formula	space group	case	functional	remark	E$_{vac}$ − E$_{VBM}$ [eV]
SrSn$_{2}$Te$_{3}$	Pmc2$_{1}$	(110) facet, film 12.1 angstroms in thickness	HSE06 hybrid DFT	-	4.71
Pb$_{3}$S$_{2}$Se	P2$_{1}$/m	(010) facet, film 8.4 angstroms in thickness	DFT-LDA	-	4.85
Al$_{3}$B$_{5}$N$_{5}$P$_{3}$	Cm	freestanding sheet, number of layers: 1	mTASK	doubtful	4.51
CsPdO$_{6}$I	P312	(11$\bar{2}$0) facet, film 10.3 angstroms in thickness	r2SCAN meta-GGA	-	6.18
Cs$_{2}$TlSb	Imm2	(100) facet, film 13.8 angstroms in thickness	PBEsol+D3(BJ)	-	2.18
InAl$_{3}$Sb$_{4}$	R3m	(11$\bar{2}$0) facet, film 4.4 angstroms in thickness	N12	-	4.78
ZnAlPS	R3m	(11$\bar{2}$0) facet, film 5.7 angstroms in thickness	r2SCAN+D3(BJ)-ATM	-	5.86
Y$_{2}$GeCl$_{2}$	P$\bar{3}$m1	freestanding sheet, 2-layer-thick film	DFT-LDA	-	4.73
wurtzite CdO	P6$_{3}$mc	(11$\bar{2}$0) facet, film 14.5 angstroms in thickness	HISS	-	6.92
SnGeS2Se2	P21/m	sheet, 4 layers	r2SCAN+rVV10	-	6.13
WMoS$_{3}$Se	Cm	freestanding sheet, number of layers: 1	HSE06+D3(BJ)	doubtful	6.28
W$_{2}$Mo$_{3}$S$_{4}$Se$_{6}$	Cm	freestanding sheet, number of layers: 1	vdW-DF2	-	5.81